r2SCAN predicts that the (11-20) surface of CdInSbS in R3m (6.6 Å film) has a surface energy γ of 0.4 J m-2. PBEsol predicts that the (10-11) facet of trigonal Al6Cu2Ru in P-3m1 (d_slab = 9.9 Å) has a surface energy γ of 1.7 J m-2. r2SCAN+D3(BJ)-ATM gives the (110) facet of tetragonal AlRu3Ta4 in P4/mmm (d_slab = 4.2 Å) a surface energy γ of 2.5 J m-2. r2SCAN+SOC gives the (110) facet of orthorhombic MoTa3 in Imma (d_slab = 7.9 Å) (remark: doubtful: it includes the strain energy of another functional's geometry) a surface energy γ of 3.0 J m-2. HSE06 predicts that the (100) surface of Hf3CoGe2 in Pnma (10.5 Å film) (remark: doubtful: it includes the strain energy of another functional's geometry) has a surface energy γ of 1.9 J m-2. PET-OMat-S (machine-learned potential) gives the (110) facet of tetragonal CrIr2Zn in P4/mmm (d_slab = 9.6 Å) a surface energy γ of 2.4 J m-2. PET-OMat-S (machine-learned potential) predicts that the (010) facet of orthorhombic Al2MoTi in Imm2 (d_slab = 12.6 Å) has a surface energy γ of 1.8 J m-2. r2SCAN+rVV10 predicts that the (110) surface of ZrPbO4 in I41/a (3.7 Å film) has a surface energy γ of 1.2 J m-2. PET-OMat-S (machine-learned potential) gives the (010) facet of orthorhombic ordered Cd0.5Hg0.5S in Pmc2_1 (d_slab = 14.3 Å) a surface energy γ of 0.2 J m-2. r2SCAN predicts that the (101) facet of tetragonal Br4Cs2I2Tc in I4/mmm (d_slab = 12.4 Å) has a surface energy γ of 0.1 J m-2. As measured, Co (Fm-3m) has a mean surface energy of 1.95 J/m² (solid at melting point). r2SCAN gives the (111) facet of cubic Co in Fm-3m (d_slab = 8.0 Å) a surface energy γ of 2.4 J m-2. HISS predicts that the (001) facet of orthorhombic MoO3Y in Pnma (d_slab = 10.4 Å) (remark: not the ground state; doubtful: it includes the strain energy of another functional's geometry) has a surface energy γ of 1.7 J m-2. HSE03 predicts that the (11-20) surface of InAl3As2Sb2 in P3m1 (10.6 Å film) (remark: doubtful: it includes the strain energy of another functional's geometry) has a surface energy γ of 0.4 J m-2. r2SCAN+rVV10 predicts that the (001) surface of RuNiSi in Pnma (10.4 Å film) has a surface energy γ of 3.1 J m-2. PBEsol gives the (010) surface of CuPdBiSe3 in P212121 (7.9 Å film) a surface energy γ of 0.6 J m-2. LDA gives the (110) facet of rock-salt GaTe (d_slab = 8.2 Å) (remark: doubtful: it includes the strain energy of another functional's geometry) a surface energy γ of 0.5 J m-2.